Simulation summary

- Y2C electride (R-3m), -1.6% biaxial strain in the (0001) plane: BEEF-vdW mean density of states in a window of roughly ±0.2 eV centred on EF 0.872 states/eV per atom, ⟨vF⟩ 2.277 10⁵ m/s, strain energy Es 6.939 meV atom⁻¹, mean in-plane stress σ∥ (positive = tensile) -3.069 GPa